Computed values

vanadium tetrafluoride (space group I4/mmm, No. 139); HSE06; computed direct band gap: 3.87 eV
Br₃Cl (space group P-1, No. 2); HSE06; computed direct band gap: 3.06 eV; computed band-gap energy (incl. SOC): 2.90 eV
Cu3O2(SO4) (space group P21); r2SCAN; computed direct band gap: 0.57 eV
Ba₂Ac₂S₅ (barium actinium sulfide) (space group Cmce, No. 64); HSE06; computed direct band gap: 3.06 eV; computed band-gap energy (incl. SOC): 2.95 eV; computed SOC-corrected minimum direct gap: 2.98 eV
Zn(C₂NF₃)₂(AsF₆)₂ (space group P2₁/c, No. 14); HSE06; computed direct band gap: 8.20 eV; computed band-gap energy (incl. SOC): 8.18 eV
LaScSe₃ (lanthanum scandium selenide) (space group Pnma, No. 62); HSE06; computed direct band gap: 0.57 eV; computed band-gap energy (incl. SOC): 0.51 eV; computed SOC-corrected minimum direct gap: 0.51 eV
Ag2Mg3Cl8 (space group C2/m); HSE06; computed direct band gap: 4.62 eV; computed band-gap energy (incl. SOC): 4.58 eV
TlNiFe₂Cl₈ (thallium nickel iron chloride) (space group Cm, No. 8); HSE06; computed direct band gap: 1.52 eV; computed band-gap energy (incl. SOC): 1.48 eV
C₄₄H₂₄N₄ (space group P-1, No. 2); HSE06; computed direct band gap: 0.86 eV; computed band-gap energy (incl. SOC): 0.73 eV
RbLi2As (space group Pmmn); HSE06; computed direct band gap: 1.31 eV; computed band-gap energy (incl. SOC): 1.30 eV
UOI (space group C2/m, No. 12); HSE06; computed direct band gap: 2.03 eV
AgUBr6 (space group P-31m); HSE06; computed direct band gap: 2.24 eV
C₇H₈CuN₄S₂ (space group P-1, No. 2); HSE06; computed direct band gap: 2.29 eV
Na₃CoH₆ (sodium cobalt hydride) (space group Pnma, No. 62); HSE06; computed direct band gap: 4.47 eV; computed band-gap energy (incl. SOC): 4.42 eV
Er2H2IBr3 (space group P3m1); HSE06 (remark: 4f levels left out); computed direct band gap: 4.11 eV; computed band-gap energy (incl. SOC): 3.78 eV; computed SOC-corrected minimum direct gap: 3.78 eV
Lu₃O₂F₅ (space group Pnma, No. 62); HSE06; computed direct band gap: 7.29 eV; computed band-gap energy (incl. SOC): 7.28 eV; computed SOC-corrected minimum direct gap: 7.28 eV